DFT results

We ran DFT (r2SCAN) on Co3B2 [Pmn21, orthorhombic] and found that its volume is 8.3 Å³/atom.